{"formula": "SiO_ads → O_ads + Si_ads on Si-precovered Mo(110), with 16.9 × 10^14 Si atoms/cm² already on the surface", "case": "lateral cell area: 1.12 nm²", "xc": "rev-vdW-DF2", "remark": "not checked against measurements; the surface itself rearranges; the layer rearranges into a higher form than its reference, and a lower one may exist", "reaction energy for separately adsorbed reactants and products [eV]": -0.18}